Simulation summary

Calculations on the reactant complex of the gas-phase protolysis Ta(N(CH3)2)5 + CH3CH(CH3)OH → Ta(CH3CH(CH3)O)(N(CH3)2)4 + HN(CH3)2 (singlet) with ωB97X-D3(BJ) yield a Ta–N distance (bond broken in the reaction) of 2.08 Å, a MBO(Ta–N) for the bond broken during the reaction of 0.95, a H–O distance (bond broken in the reaction) of 0.97 Å, a MBO(H–O) for the bond broken during the reaction of 0.90, a tantalum–oxygen distance for the bond that the reaction forms of 2.44 Å and a MBO of the Ta–O bond that forms in the reaction of 0.32.